First-principles data

the gas-phase protolysis Ta(CH3)3Cl2 + CH3OH → Ta(CH3O)(CH3)2Cl2 + CH4
functional: ωB97X-D3(BJ)
interatomic distance R(Ta-O) of the newly created bond in the first product: 1.85 Å
Mayer bond order (MBO) of the newly formed Ta–O bond in the first product: 1.21
Hirshfeld charge q(Ta) in the first product: 0.69 e
d(H–C) of the new bond in the second product: 1.10 Å
Mayer bond order of the new H-C bond in the second product: 1.00